{"compound": "Pb₄CGe₃", "space_group": "P4̄m2", "system": "biaxial ε_∥ = +1.5%, (001) plane", "method": "HSEsol", "density of states N(E) averaged over approximately E_F ± 0.2 eV [states/eV per atom]": 0.218, "strain energy per atom [meV atom⁻¹]": 3.078, "mean in-plane stress (negative in compression) [GPa]": 1.100}